First-principles data

r²SCAN+SOC gives Ag3Y3TeS8 (R-3m, no. 166) a S_undoped(900 K) with DOS scattering of -418 μV K⁻¹. r²SCAN+SOC gives holes in the valence band of RhAsS (Pca2_1, no. 29) (remark: The undoped crystal's own electrons and holes change the coefficient by 10 μV/K or more up to 10¹⁸ per cm³ at 900 K, and the second set's often at heavier doping and lower temperature too. Those values hang on the gap, and on giving electrons and holes the same relaxation time. r2SCAN usually makes a gap too narrow. HSE06 gives these bands a gap of 1.83 eV) a highest power factor normalised by the relaxation time at 300 K of 25 ×10¹⁰ W/(m K² s), a highest power factor normalised by the relaxation time at 600 K of 63 ×10¹⁰ W/(m K² s) and a highest power factor normalised by the relaxation time at 900 K of 92 ×10¹⁰ W/(m K² s). r²SCAN predicts that Zr5Sb4 (P6_3/mcm, no. 193) has an a-axis thermal pressure coefficient at 300 K of 3.4 MPa/K, a thermal pressure coefficient along the b axis at 300 K of 3.4 MPa/K and a c-axis thermal pressure coefficient at 300 K of 4.0 MPa/K. PBEsol+U predicts that orthorhombic CuGeO3 has an ωLO,max of 833 cm⁻¹. r²SCAN gives Se 3d core-level photoemission in ordered GeSe0.5S0.5 (P2_1/m, no. 11) (reference: 2H-NbSe2, in space group 194) a core-electron binding energy (CEBE) measured from the VB top of 53.78 eV, a XPS chemical shift of 0.68 eV, an initial-state contribution to the binding energy shift of 0.42 eV and a final-state contribution to the CLS of 0.26 eV. r²SCAN gives MnCrAs (P4/nmm, no. 129) a vib. free energy (50 K) of 29 meV atom⁻¹, a vib. free energy (100 K) of 26 meV atom⁻¹, a vib. free energy (200 K) of 6 meV atom⁻¹, a vib. free energy (298 K) of -24 meV atom⁻¹, a vib. free energy (600 K) of -160 meV atom⁻¹ and a vib. free energy (1000 K) of -400 meV atom⁻¹. r²SCAN+rVV10 gives Ba2SnTe3 (P-3m1) a Ba RMS displacement per axis at 298 K of 0.114 Å, a Sn RMS displacement per axis at 298 K of 0.193 Å and a Te RMS displacement per axis at 298 K of 0.116 Å. r²SCAN predicts that ErAgW2O8 (C2/m) has an avg. on-site spring constant k of Ag of 44 N/m, an avg. on-site spring constant k of Er of 200 N/m, an avg. on-site spring constant k of W of 797 N/m and an avg. on-site spring constant k of O of 259 N/m. r²SCAN and HSE06 gives half-Heusler BiNiGd a largest thickness-shear coupling k² of 0.5 %, a highest transverse thin-film piezoelectric coefficient e31,f of 0.24 C m⁻² and a largest piezoelectric energy harvesting (PEH) figure of merit of 0.32 GPa. r²SCAN+SOC gives electrons in K2Mg5Sn3 (I4/mmm) (remark: The undoped crystal's own electrons and holes change the coefficient by 10 μV/K or more up to 10²⁰ per cm³ at 300 K, up to 10²¹ at 600 K and up to 10²¹ at 900 K, and the second set's often at heavier doping and lower temperature too. Those values, of which some even have their sign reversed, hang on the overlap, and on giving electrons and holes the same relaxation time. r2SCAN can close a real gap. HSE06 gives these bands no gap) a S (900 K, doping 1e+18 cm⁻³) of -46 μV K⁻¹, a S (900 K, doping 1e+19 cm⁻³) of -47 μV K⁻¹, a S (900 K, doping 1e+20 cm⁻³) of -54 μV K⁻¹ and a S (900 K, doping 1e+21 cm⁻³) of -86 μV K⁻¹. r²SCAN predicts that Au2AgPS4 (I222, no. 23) has a refractive index for polarisation parallel to the a-axis of 2.751, a n (E ∥ b) of 2.729 and a refractive index for light polarized along the c axis of 2.348. r²SCAN+SOC predicts that electron carriers in half-Heusler BiPdY (remark: The undoped crystal's own electrons and holes change the coefficient by 10 μV/K or more up to 10¹⁹ per cm³ at 300 K, up to 10²⁰ at 600 K and up to 10²⁰ at 900 K, and the second set's often at heavier doping and lower temperature too. Those values, of which some even have their sign reversed, hang on the gap, and on giving electrons and holes the same relaxation time. HSE06 gives these bands a gap of 0.12 eV) has a S (300 K, doping 1e+18 cm⁻³) of 6 μV K⁻¹, a S (300 K, doping 1e+19 cm⁻³) of -126 μV K⁻¹, a S (300 K, doping 1e+20 cm⁻³) of -203 μV K⁻¹ and a S (300 K, doping 1e+21 cm⁻³) of -54 μV K⁻¹.